RuFe2LaSr2O9 in P-3m1, trigonal / LDA+U (remark: doubtful: it includes the strain energy of another functional's geometry) / enthalpy of mixing ΔH_mix from the P-3m1 end members Sr2LaFe3O9 and Sr2LaRu3O9 -24.38 meV atom⁻¹